Relaxed structures from a DFT study of these cases:
- an N dangling bond (backed by two Si and one Ga) with added F near the interface of Si3N4 on the polar faces of Al0.25Ga0.75N
- an N dangling bond (backed by two Si and one Ga) near the interface of Si3N4 on the polar faces of Al0.25Ga0.75N

They can include metastable forms and reference structures, such as a clean host or a free molecule. Learned potentials proposed many of the starting structures, and made any amorphous part.

A periodic cell (Al20FGa55H20N146Si50), relaxed in HSE06:
292
Lattice="11.4786 0 0 -0.4415 11.4701 0 -0.3003 -0.2072 23.7841" pbc="T T T"
H 7.311 10.319 0.022
N 10.202 1.202 0.478
N 0.042 6.633 0.536
N 9.176 4.409 0.679
N 6.996 1.982 0.804
N 3.835 2.716 0.833
N 0.754 3.524 0.839
N 6.093 5.027 0.765
N 2.128 8.902 0.847
N 10.568 9.684 0.83
N 4.309 11.077 0.773
N 8.31 7.374 0.922
N 5.249 8.044 0.917
N 1.642 0.418 0.962
N 3.104 5.808 0.965
N 7.477 10.423 1.011
Ga 8.748 2.499 1.246
Ga 10.145 7.86 1.335
Al 9.258 10.972 1.323
Ga 6.543 0.275 1.423
Ga 3.369 0.895 1.438
Al 0.41 1.68 1.358
Ga 5.691 3.193 1.398
Ga 10.955 4.874 1.395
Ga 7.837 5.575 1.442
Ga 1.792 7.053 1.374
Al 0.845 10.191 1.426
Ga 2.583 4.096 1.458
Al 4.769 6.27 1.455
Ga 6.993 8.633 1.546
Ga 3.906 9.331 1.498
N 9.236 10.94 3.24
N 0.365 1.759 3.275
N 8.8 2.518 3.255
N 10.971 4.85 3.309
N 10.11 7.844 3.295
N 0.87 10.079 3.333
N 6.534 0.207 3.373
N 3.502 0.958 3.385
N 5.669 3.325 3.358
N 2.583 4.057 3.406
N 7.833 5.55 3.367
N 4.834 6.332 3.376
N 1.74 7.116 3.372
N 3.905 9.325 3.423
N 6.956 8.616 3.454
Ga 1.695 0.45 3.917
Ga 10.106 1.246 3.944
Ga 7.006 2.016 3.928
Al 3.049 5.832 3.919
Ga 10.556 9.65 3.933
Ga 3.912 2.759 3.99
Ga 0.81 3.524 3.965
Ga 9.21 4.29 3.951
Al 6.096 5.058 3.976
Ga -0.025 6.611 3.993
Ga 8.339 7.344 3.978
Al 5.224 8.081 4.016
Al 2.147 8.857 4
Ga 7.461 10.438 3.971
Ga 4.353 11.147 4.037
N 3.009 5.847 5.849
N 1.706 0.465 5.893
N 10.108 1.231 5.896
N 6.998 1.962 5.902
N 3.907 2.755 5.934
N 0.785 3.547 5.921
N 9.262 4.303 5.902
N 6.118 5.046 5.862
N -0.021 6.562 5.942
N 8.347 7.364 5.914
N 5.202 8.133 5.895
N 2.175 8.857 5.901
N 10.548 9.655 5.884
N 7.433 10.459 5.922
N 4.38 11.134 5.989
Al 6.56 0.218 6.533
Ga 8.773 2.502 6.514
Ga 5.681 3.262 6.536
Ga 2.579 4.056 6.522
Al 10.994 4.806 6.523
Ga 7.885 5.562 6.498
Ga 4.784 6.324 6.516
Al 1.732 7.098 6.492
Ga 10.125 7.877 6.533
Ga 6.986 8.648 6.503
Al 3.905 9.368 6.524
Ga 9.223 10.919 6.542
Ga 3.464 0.97 6.565
Ga 0.397 1.741 6.557
Ga 0.844 10.151 6.551
N 6.552 0.222 8.439
N 11.005 4.795 8.418
N 7.842 5.559 8.433
N 1.739 7.102 8.382
N 6.958 8.63 8.447
N 3.935 9.334 8.415
N 3.439 1.01 8.531
N 0.433 1.702 8.529
N 8.771 2.504 8.456
N 5.647 3.289 8.498
N 2.623 4.013 8.484
N 4.838 6.32 8.476
N 10.121 7.916 8.473
N 0.862 10.198 8.525
N 9.226 10.916 8.492
Ga 9.213 4.314 9.028
Ga -0.026 6.607 9.027
Ga 8.329 7.367 9.014
Al 5.236 8.095 9.029
Ga 10.103 1.235 9.106
Ga 6.998 2.002 9.099
Al 3.912 2.768 9.104
Ga 0.853 3.519 9.129
Al 6.122 5.042 9.051
Ga 3.032 5.821 9.09
Ga 2.168 8.862 9.114
Ga 7.443 10.41 9.083
Ga 4.326 11.138 9.059
Al 1.734 0.46 9.172
Ga 10.574 9.698 9.192
N 9.211 4.317 10.948
N 6.146 5.015 10.946
N 8.361 7.394 10.92
N 5.224 8.092 10.917
N 10.089 1.289 11.044
N 3.92 2.781 11.013
N 2.973 5.846 11.037
N -0.004 6.647 10.95
N 7.449 10.411 11.042
N 4.281 11.054 11.002
N 1.72 0.463 11.107
N 7.058 1.983 11.08
N 0.826 3.498 11.123
N 2.194 8.814 11.081
N 10.578 9.762 11.209
Ga 10.98 4.872 11.533
Ga 6.487 0.16 11.594
Al 8.821 2.581 11.581
Ga 5.699 3.248 11.62
Ga 7.886 5.632 11.578
Ga 4.791 6.28 11.553
Ga 10.115 7.908 11.609
Ga 6.997 8.598 11.567
Al 3.942 9.27 11.61
Ga 3.514 0.979 11.682
Al 0.365 1.712 11.652
Al 1.679 7.08 11.681
Ga 2.596 4.068 11.779
Ga 9.146 11.027 11.759
Ga 0.958 10.121 11.875
H 0.267 1.49 13.226
H 3.899 1.192 13.303
N 6.082 -0.076 13.412
N 9.058 2.926 13.37
N 10.822 5.209 13.458
N 8.139 5.795 13.468
N 4.986 6.111 13.452
N 10.012 7.842 13.503
N 6.984 8.272 13.453
N 1.399 7.168 13.551
N 4.063 8.69 13.559
N 5.476 3.145 13.744
N 2.888 4.289 13.665
N 9.023 -0.013 13.799
N 1.584 9.845 13.821
H 0.004 4.544 13.882
Si 9.173 4.559 13.917
H 4.28 9.625 13.939
Si 8.415 7.42 14.004
Si 5.491 7.613 14.044
Si -0.207 6.849 14.12
Si 4.467 4.695 14.221
H 0.418 2.637 14.308
F 6.663 3.723 14.304
Si 2.39 8.355 14.317
Si 5.544 1.262 14.415
H 9.32 10.97 14.354
Si 8.825 1.722 14.549
Si 6.956 11.162 14.475
N 0.524 3.365 15.023
N 7.227 1.36 15.082
Si 2.138 3.886 15.142
Si 0.89 10.601 15.118
N 1.509 0.801 15.389
N 10.667 10.641 15.541
N 9.196 4.317 15.584
N 3.341 2.731 15.713
N 8.463 7.856 15.715
N 4.631 0.436 15.77
N 10.062 1.819 15.787
N 5.686 7.644 15.757
N 6.586 10.171 15.794
N 4.645 4.844 15.944
N -0.396 6.79 15.871
Si 10.586 3.443 16.031
N 2.805 8.042 16.007
Si -0.12 0.802 16.142
Si 3.005 1.17 16.156
H 9.013 5.101 16.191
N 1.911 5.239 16.265
Si 7.031 8.582 16.294
Si 4.368 7.919 16.749
Si 4.508 3.346 16.834
Si 9.8 7.584 16.753
N 1.282 10.019 16.754
Si 5.262 10.853 16.778
H 6.38 2.047 16.898
Si 0.459 5.741 17.012
Si 3.401 5.393 17.067
Si -0.367 10.196 17.16
Si 2.507 9.154 17.45
N 4.241 9.562 17.388
N 11.038 4.206 17.472
N 5.665 2.353 17.562
H 6.801 6.053 17.701
N 2.582 1.348 17.801
N 10.297 8.912 17.798
N -0.152 0.31 17.868
N 9.393 6.434 17.948
N 6.835 0.12 18.029
N 4.032 6.699 17.956
N 7.077 8.765 18.01
N 3.479 4.002 18.064
H 2.02 0.615 18.204
N 0.591 6.739 18.445
H 8.741 2.135 18.52
Si 7.923 5.995 18.653
Si 7.359 10.36 18.731
Si 2.661 2.727 18.803
Si 10.048 3.886 18.913
Si 5.894 1.282 19
N 9.637 2.204 18.992
N 8.345 4.43 19.2
Si 10.557 6.512 19.234
N 2.1 8.841 19.188
Si 10.356 0.682 19.283
N 8.967 10.67 19.36
Si 10.1 9.296 19.494
Si 6.494 8.124 19.572
Si 4.262 6.279 19.675
N 4.972 -0.061 19.809
N 1.288 3.028 19.829
Si 1.592 7.262 19.788
N 10.92 4.976 19.938
N 3.8 2.297 19.989
N 5.414 4.908 20.03
N 2.553 5.858 20.129
N 7.49 6.86 20.106
N 4.887 7.925 20.122
N 6.385 2.488 20.214
N 9.888 7.774 20.177
N 6.631 9.754 20.171
Si 7.096 4.055 20.294
N 2.132 0.317 20.366
N -0.033 9.888 20.444
Si 1.712 10.061 20.427
Si 1.115 4.657 20.47
Si 4.885 3.37 20.612
Si 3.765 0.732 20.657
Si 4.778 9.743 20.651
Si 1.122 1.598 20.911
N 10.984 0.932 21.005
H -0.389 10.7 20.961
Si 8.683 7.373 21.324
N 0.689 7.361 21.402
H 0.143 8.22 21.352
N 3.137 9.889 21.52
Si 7.256 10.091 21.768
N 8.37 0.274 22.027
N 7.344 4.318 22.034
N 0.767 4.827 22.185
N 9.539 6.028 22.218
N 8.19 8.74 22.18
H 7.566 0.822 22.346
N 4.064 0.939 22.335
N 4.506 3.642 22.27
N 5.527 10.149 22.255
Si 9.809 1.252 22.38
N 1.664 2.296 22.399
N 10.105 3.031 22.387
H 5.466 6.138 22.395
Si -0.173 6.238 22.495
Si 8.955 4.402 22.689
Si 5.762 4.747 22.793
Si 4.05 10.827 22.806
Si 3.42 2.412 22.896
Si 0.365 3.348 22.899
H 1.897 8.684 23.612
H 10.222 9.461 23.592
H 7.957 7.332 23.697
H 4.979 7.889 23.682

A periodic cell (Al20FGa55H20N146Si50, charge -1, net moment 1 μB), relaxed in HSE06:
292
Lattice="11.4786 0 0 -0.4415 11.4701 0 -0.3003 -0.2072 23.7841" pbc="T T T"
H 7.291 10.3 0.014
N 10.194 1.199 0.468
N 0.033 6.629 0.534
N 9.168 4.407 0.673
N 6.987 1.975 0.793
N 3.827 2.712 0.828
N 0.745 3.52 0.834
N 6.086 5.023 0.761
N 2.12 8.894 0.837
N 10.558 9.676 0.82
N 4.301 11.072 0.765
N 8.3 7.369 0.915
N 5.24 8.036 0.908
N 1.632 0.41 0.95
N 3.096 5.802 0.954
N 7.466 10.414 1
Ga 8.739 2.494 1.236
Al 0.402 1.674 1.349
Ga 10.135 7.853 1.33
Al 9.247 10.965 1.31
Ga 6.534 0.268 1.415
Ga 3.36 0.889 1.427
Ga 5.683 3.186 1.39
Ga 10.945 4.869 1.391
Ga 7.828 5.569 1.438
Al 4.759 6.263 1.449
Ga 1.784 7.045 1.369
Al 0.835 10.183 1.415
Ga 2.575 4.091 1.452
Ga 6.983 8.625 1.541
Ga 3.896 9.324 1.488
N 8.787 2.507 3.242
N 9.223 10.927 3.226
N 0.354 1.747 3.263
N 5.658 3.312 3.347
N 10.959 4.838 3.302
N 10.097 7.832 3.288
N 0.858 10.064 3.321
N 6.524 0.194 3.361
N 3.492 0.944 3.373
N 2.572 4.045 3.397
N 7.821 5.539 3.36
N 4.823 6.319 3.367
N 1.731 7.102 3.363
N 6.944 8.603 3.447
N 3.894 9.31 3.412
Ga 1.684 0.436 3.908
Ga 10.093 1.232 3.932
Ga 6.993 2.002 3.922
Ga 9.197 4.277 3.946
Al 3.039 5.819 3.918
Ga 10.542 9.638 3.925
Ga 3.9 2.744 3.982
Ga 0.8 3.511 3.957
Al 6.084 5.045 3.97
Ga -0.036 6.599 3.987
Ga 8.326 7.331 3.977
Al 5.212 8.067 4.012
Al 2.137 8.842 3.993
Ga 7.449 10.425 3.966
Ga 4.342 11.132 4.03
N 2.999 5.827 5.841
N 1.692 0.443 5.876
N 10.09 1.212 5.878
N 6.983 1.943 5.888
N 3.892 2.733 5.919
N 0.773 3.53 5.907
N 9.246 4.286 5.891
N 6.104 5.027 5.85
N -0.031 6.546 5.931
N 8.331 7.345 5.91
N 5.19 8.111 5.887
N 2.165 8.834 5.891
N 10.531 9.637 5.871
N 7.418 10.44 5.914
N 4.367 11.11 5.977
Al 6.545 0.2 6.532
Ga 0.379 1.719 6.54
Ga 8.755 2.482 6.508
Ga 5.665 3.243 6.532
Ga 2.569 4.035 6.52
Al 10.979 4.788 6.511
Ga 7.866 5.541 6.501
Ga 4.774 6.301 6.52
Al 1.724 7.075 6.49
Ga 10.112 7.859 6.529
Ga 6.97 8.63 6.507
Al 3.895 9.345 6.526
Ga 0.829 10.127 6.539
Ga 9.206 10.902 6.539
Ga 3.451 0.946 6.557
N 6.535 0.203 8.43
N 8.751 2.483 8.442
N 10.988 4.777 8.396
N 7.82 5.534 8.432
N 1.733 7.07 8.377
N 6.939 8.61 8.446
N 3.926 9.3 8.414
N 3.421 0.973 8.509
N 0.408 1.675 8.496
N 5.627 3.264 8.479
N 2.613 3.986 8.474
N 4.83 6.289 8.473
N 10.108 7.892 8.463
N 0.844 10.162 8.502
N 9.206 10.894 8.484
Ga 9.2 4.29 9.019
Ga -0.036 6.582 9.02
Ga 8.314 7.346 9.008
Al 5.223 8.056 9.047
Al 1.708 0.429 9.145
Ga 10.081 1.217 9.102
Ga 6.972 1.989 9.11
Al 3.9 2.728 9.104
Ga 0.833 3.491 9.102
Al 6.101 5.001 9.075
Ga 3.032 5.791 9.101
Ga 2.154 8.834 9.108
Ga 7.421 10.396 9.089
Ga 4.312 11.111 9.068
Ga 10.556 9.677 9.188
N 9.206 4.296 10.931
N -0.006 6.621 10.94
N 8.351 7.377 10.906
N 5.215 8.033 10.935
N 1.657 0.415 11.043
N 10.059 1.276 11.037
N 3.902 2.715 10.987
N 6.131 4.954 10.963
N 2.982 5.808 11.049
N 7.423 10.397 11.046
N 4.27 11.014 11
N 7.033 1.973 11.062
N 0.801 3.464 11.068
N 2.18 8.779 11.074
N 10.551 9.737 11.196
Ga 10.979 4.839 11.518
Ga 6.462 0.167 11.6
Al 0.347 1.686 11.624
Al 8.782 2.569 11.577
Ga 7.874 5.604 11.552
Ga 4.801 6.199 11.634
Ga 10.108 7.88 11.597
Ga 6.987 8.579 11.562
Al 3.935 9.233 11.594
Ga 3.443 0.924 11.703
Ga 2.599 3.988 11.722
Al 1.684 7.039 11.674
Ga 5.651 3.19 11.756
Ga 9.123 11.017 11.761
Ga 0.938 10.097 11.853
H 0.263 1.511 13.207
H 3.471 0.966 13.261
N 6.12 0.107 13.432
N 9.01 2.951 13.366
N 10.851 5.189 13.442
N 8.21 5.829 13.407
N 5.13 6.066 13.524
N 10.051 7.849 13.497
N 7.013 8.303 13.456
N 4.076 8.667 13.55
N 2.784 4.277 13.579
N 1.435 7.113 13.553
N 5.419 3.064 13.708
N 9.034 0.02 13.799
N 1.565 9.797 13.814
H 0.033 4.529 13.872
Si 9.187 4.573 13.911
H 4.279 9.603 13.937
Si 8.445 7.441 13.986
Si 5.529 7.62 14.048
Si -0.188 6.832 14.111
H 0.492 2.668 14.344
Si 2.401 8.33 14.312
Si 5.705 1.494 14.438
H 9.324 10.997 14.356
Si 5.378 4.658 14.492
Si 6.966 11.242 14.494
Si 8.874 1.762 14.57
N 0.583 3.38 15.074
Si 2.19 3.952 15.136
Si 0.91 10.593 15.109
N 7.32 1.416 15.19
F 6.849 4.614 15.152
N 1.552 0.792 15.374
N 10.686 10.662 15.531
N 9.312 4.356 15.569
N 3.345 2.795 15.708
N 8.478 7.881 15.702
N 4.692 0.539 15.756
N 10.122 1.845 15.784
N 5.704 7.676 15.765
N 6.589 10.206 15.78
N -0.379 6.808 15.868
Si 10.652 3.462 16.047
N 2.823 8.061 16.004
Si -0.068 0.821 16.127
Si 3.049 1.215 16.112
N 4.668 4.86 16.057
H 8.993 5.066 16.205
N 1.934 5.302 16.247
Si 7.048 8.621 16.28
Si 9.807 7.593 16.742
Si 4.383 7.952 16.748
Si 5.263 10.909 16.748
N 1.282 10.016 16.752
Si 4.483 3.37 16.892
H 6.375 2.111 16.95
Si 0.477 5.766 17.009
Si 3.407 5.426 17.079
Si -0.365 10.209 17.148
Si 2.517 9.172 17.444
N 4.245 9.606 17.37
N 11.075 4.227 17.498
N 5.646 2.381 17.616
H 6.8 6.067 17.701
N 2.604 1.375 17.773
N 10.297 8.926 17.79
N -0.135 0.322 17.862
N 9.396 6.447 17.943
N 6.841 0.145 18.033
N 4.022 6.744 17.971
N 7.089 8.79 18.002
N 3.426 4.035 18.095
H 2.078 0.611 18.167
N 0.596 6.759 18.45
H 8.766 2.15 18.488
Si 7.925 6.006 18.646
Si 7.363 10.383 18.724
Si 2.636 2.735 18.803
Si 10.061 3.904 18.916
Si 5.901 1.289 19.011
N 9.648 2.22 18.988
N 8.348 4.442 19.203
Si 10.559 6.529 19.229
N 2.11 8.858 19.189
Si 10.367 0.695 19.268
N 8.974 10.687 19.353
Si 10.104 9.311 19.483
Si 6.501 8.144 19.559
Si 4.262 6.301 19.676
N 4.972 -0.047 19.816
N 1.266 3.034 19.837
Si 1.596 7.28 19.791
N 10.918 5 19.949
N 3.776 2.317 20.002
N 5.411 4.922 20.031
N 2.554 5.88 20.145
N 7.492 6.877 20.099
N 4.897 7.945 20.125
N 6.377 2.497 20.233
N 9.89 7.79 20.173
N 6.635 9.773 20.165
Si 7.091 4.065 20.291
N 2.132 0.328 20.361
N -0.031 9.897 20.442
Si 1.714 10.072 20.422
Si 1.113 4.671 20.472
Si 4.875 3.383 20.608
Si 4.779 9.755 20.647
Si 3.762 0.749 20.655
Si 1.118 1.605 20.911
N 10.982 0.937 21.003
H -0.389 10.709 20.957
Si 8.682 7.387 21.316
N 0.686 7.375 21.41
H 0.137 8.232 21.358
N 3.135 9.895 21.52
Si 7.255 10.102 21.762
N 8.366 0.285 22.019
N 7.339 4.331 22.032
N 0.765 4.834 22.188
N 9.533 6.04 22.217
N 8.19 8.753 22.177
H 7.561 0.833 22.34
N 4.06 0.945 22.334
N 4.499 3.652 22.27
N 5.527 10.158 22.252
Si 9.806 1.258 22.37
N 1.659 2.3 22.4
N 10.101 3.039 22.382
H 5.458 6.145 22.399
Si -0.178 6.244 22.491
Si 8.949 4.411 22.684
Si 5.756 4.752 22.79
Si 4.045 10.831 22.799
Si 3.414 2.417 22.89
Si 0.36 3.353 22.895
H 1.888 8.673 23.601
H 10.208 9.45 23.582
H 7.947 7.323 23.69
H 4.971 7.879 23.674

A periodic cell (Al20FGa55H20N146Si50, charge -2), relaxed in HSE06:
292
Lattice="11.4786 0 0 -0.4415 11.4701 0 -0.3003 -0.2072 23.7841" pbc="T T T"
H 7.293 10.307 0.013
N 10.196 1.2 0.47
N 0.034 6.629 0.534
N 9.17 4.408 0.674
N 6.991 1.976 0.794
N 3.827 2.713 0.828
N 0.746 3.522 0.833
N 6.089 5.025 0.761
N 2.121 8.895 0.835
N 10.561 9.677 0.819
N 4.303 11.071 0.769
N 1.634 0.411 0.948
N 8.303 7.37 0.914
N 5.242 8.037 0.906
N 3.098 5.804 0.95
N 7.47 10.416 1
Ga 8.743 2.495 1.237
Al 0.404 1.676 1.348
Ga 10.138 7.853 1.33
Al 9.25 10.967 1.311
Ga 6.536 0.27 1.414
Ga 3.361 0.891 1.425
Ga 5.684 3.188 1.387
Ga 10.947 4.87 1.39
Ga 7.831 5.57 1.438
Al 4.762 6.263 1.447
Ga 1.785 7.046 1.368
Al 0.837 10.185 1.415
Ga 2.576 4.092 1.45
Ga 6.986 8.627 1.539
Ga 3.899 9.324 1.488
N 8.792 2.51 3.243
N 9.228 10.931 3.225
N 0.358 1.75 3.261
N 5.661 3.315 3.344
N 10.962 4.841 3.301
N 10.101 7.834 3.287
N 0.861 10.067 3.319
N 6.527 0.197 3.359
N 3.493 0.947 3.37
N 2.575 4.049 3.393
N 7.825 5.541 3.359
N 4.826 6.321 3.364
N 1.733 7.104 3.361
N 6.947 8.605 3.443
N 3.897 9.311 3.409
Ga 1.687 0.44 3.912
Ga 10.098 1.236 3.936
Ga 6.997 2.006 3.922
Al 3.042 5.822 3.92
Ga 10.546 9.64 3.927
Ga 3.903 2.748 3.982
Ga 0.803 3.515 3.959
Ga 9.202 4.28 3.95
Al 6.088 5.047 3.97
Ga -0.033 6.6 3.991
Ga 8.329 7.333 3.978
Al 5.215 8.069 4.011
Al 2.14 8.844 3.993
Ga 7.453 10.428 3.966
Ga 4.345 11.135 4.028
N 6.108 5.03 5.847
N 3.002 5.832 5.838
N 1.694 0.449 5.876
N 10.098 1.217 5.879
N 6.989 1.947 5.885
N 3.895 2.739 5.914
N 0.776 3.535 5.904
N 9.254 4.291 5.892
N -0.028 6.548 5.933
N 8.336 7.348 5.906
N 5.194 8.116 5.883
N 2.167 8.839 5.886
N 10.535 9.639 5.869
N 7.425 10.444 5.909
N 4.372 11.115 5.97
Al 6.55 0.202 6.53
Ga 8.762 2.487 6.512
Ga 5.668 3.246 6.535
Ga 2.571 4.04 6.526
Al 10.988 4.79 6.526
Ga 7.871 5.545 6.504
Ga 4.777 6.305 6.523
Al 1.727 7.081 6.495
Ga 10.116 7.862 6.535
Ga 6.976 8.634 6.507
Al 3.898 9.351 6.524
Ga 0.833 10.132 6.543
Ga 9.213 10.907 6.543
Ga 3.455 0.952 6.559
Ga 0.386 1.731 6.555
N 6.542 0.203 8.419
N 8.76 2.489 8.44
N 11.003 4.776 8.411
N 7.826 5.537 8.43
N 1.734 7.078 8.376
N 6.947 8.615 8.438
N 3.928 9.31 8.404
N 3.425 0.978 8.502
N 0.419 1.694 8.507
N 5.631 3.264 8.473
N 2.617 3.993 8.468
N 4.835 6.295 8.469
N 10.111 7.896 8.464
N 0.848 10.168 8.499
N 9.216 10.902 8.482
Ga 9.208 4.296 9.03
Ga -0.031 6.587 9.033
Ga 8.316 7.348 9.016
Al 5.227 8.069 9.041
Al 1.713 0.435 9.149
Ga 10.092 1.226 9.111
Ga 6.98 1.988 9.105
Al 3.897 2.737 9.114
Al 6.104 5.002 9.078
Ga 3.031 5.793 9.111
Ga 2.161 8.841 9.116
Ga 7.429 10.4 9.091
Ga 4.317 11.119 9.071
Ga 0.86 3.503 9.158
Ga 10.562 9.682 9.196
N 9.21 4.302 10.937
N -0.007 6.63 10.947
N 8.348 7.377 10.909
N 5.221 8.063 10.916
N 1.655 0.418 11.033
N 10.074 1.285 11.04
N 7.055 1.956 11.044
N 3.889 2.722 10.978
N 6.125 4.947 10.955
N 2.975 5.821 11.035
N 7.44 10.398 11.038
N 4.277 11.028 10.993
N 0.84 3.483 11.138
N 2.186 8.791 11.075
N 10.557 9.739 11.195
Ga 10.984 4.846 11.544
Ga 6.472 0.158 11.605
Al 0.365 1.69 11.642
Al 8.789 2.572 11.578
Ga 7.855 5.603 11.565
Ga 4.791 6.23 11.601
Ga 10.105 7.885 11.607
Ga 6.988 8.585 11.569
Al 3.941 9.251 11.604
Ga 3.442 0.943 11.707
Ga 5.654 3.15 11.738
Al 1.688 7.046 11.684
Ga 9.134 11.023 11.767
Ga 2.666 4.03 11.878
Ga 0.946 10.109 11.861
H 0.268 1.455 13.217
H 3.403 0.888 13.257
N 6.136 0.024 13.433
N 9.013 2.951 13.363
N 8.203 5.844 13.411
N 10.829 5.211 13.455
N 5.064 6.109 13.457
N 1.407 7.16 13.548
N 10.036 7.873 13.505
N 7.006 8.317 13.462
N 5.351 2.898 13.617
N 4.074 8.696 13.552
N 3.074 4.353 13.685
N 9.056 0.006 13.791
N 1.57 9.823 13.818
H 0.024 4.557 13.883
Si 9.154 4.576 13.915
H 4.281 9.632 13.935
Si 8.432 7.448 13.988
Si 5.516 7.604 14.035
Si -0.2 6.852 14.112
H 0.537 2.666 14.321
Si 4.957 4.565 14.317
Si 2.401 8.348 14.307
H 9.354 10.994 14.346
Si 5.704 1.438 14.405
Si 6.988 11.205 14.494
Si 8.875 1.755 14.562
F 6.564 4.542 14.868
N 0.633 3.417 15.009
Si 2.273 3.975 15.096
Si 0.922 10.608 15.117
N 7.329 1.379 15.174
N 1.565 0.802 15.405
N 10.695 10.668 15.536
N 9.276 4.333 15.571
N 8.47 7.874 15.709
N 4.698 0.502 15.764
N 10.155 1.86 15.754
N 3.36 2.777 15.781
N 5.696 7.666 15.758
N 6.609 10.193 15.801
N -0.391 6.813 15.871
Si 10.683 3.481 15.995
N 4.596 4.884 16.043
N 2.818 8.067 16.003
Si -0.057 0.826 16.132
Si 3.072 1.203 16.149
H 9.011 5.069 16.203
N 1.912 5.291 16.274
Si 7.037 8.602 16.283
Si 9.8 7.593 16.742
Si 4.376 7.931 16.742
Si 5.267 10.89 16.749
N 1.285 10.016 16.762
H 6.365 2.098 16.933
Si 4.503 3.4 16.9
Si 0.471 5.768 17.008
Si 3.374 5.419 17.1
Si -0.363 10.208 17.148
Si 2.525 9.168 17.443
N 4.255 9.586 17.385
N 11.063 4.225 17.474
N 5.662 2.388 17.62
H 6.787 6.065 17.702
N 2.621 1.341 17.813
N 10.293 8.928 17.791
N -0.141 0.32 17.868
N 9.388 6.447 17.946
N 6.845 0.135 18.039
N 4.002 6.744 17.984
N 7.086 8.773 18.01
N 3.446 4.04 18.14
H 2.065 0.595 18.198
H 8.777 2.136 18.443
N 0.585 6.761 18.456
Si 7.916 6.003 18.644
Si 7.361 10.37 18.723
Si 2.646 2.728 18.807
Si 10.052 3.897 18.891
Si 5.91 1.289 19.004
N 9.636 2.214 18.982
N 8.339 4.438 19.197
Si 10.55 6.523 19.228
N 2.108 8.856 19.196
Si 10.36 0.692 19.266
N 8.97 10.681 19.36
Si 10.102 9.308 19.483
Si 6.494 8.135 19.564
Si 4.251 6.296 19.675
N 4.975 -0.046 19.824
N 1.259 3.027 19.832
Si 1.589 7.279 19.79
N 10.908 4.987 19.938
N 3.757 2.319 20.037
N 5.411 4.924 20.047
N 7.488 6.869 20.104
N 4.893 7.939 20.139
N 6.37 2.496 20.238
N 2.542 5.878 20.153
N 9.886 7.787 20.175
N 6.632 9.765 20.168
Si 7.087 4.063 20.288
N 2.13 0.319 20.382
N -0.035 9.893 20.449
Si 1.711 10.065 20.429
Si 1.104 4.664 20.461
Si 4.87 3.384 20.611
Si 4.779 9.751 20.648
Si 3.762 0.746 20.662
Si 1.117 1.604 20.909
N 10.978 0.938 21.003
H -0.392 10.708 20.958
Si 8.679 7.383 21.315
N 0.68 7.376 21.417
H 0.129 8.232 21.362
N 3.137 9.889 21.528
Si 7.254 10.097 21.762
N 8.366 0.281 22.023
N 7.341 4.327 22.033
N 0.757 4.832 22.182
N 9.531 6.037 22.219
N 8.189 8.748 22.182
H 7.561 0.828 22.341
N 4.06 0.94 22.344
N 4.502 3.653 22.278
N 5.53 10.155 22.258
Si 9.805 1.256 22.367
N 1.657 2.3 22.401
N 10.098 3.036 22.385
H 5.462 6.148 22.403
Si -0.18 6.244 22.489
Si 8.949 4.409 22.683
Si 5.759 4.753 22.787
Si 4.047 10.827 22.801
Si 3.415 2.417 22.887
Si 0.359 3.352 22.892
H 1.889 8.675 23.599
H 10.21 9.45 23.581
H 7.951 7.326 23.689
H 4.974 7.882 23.671
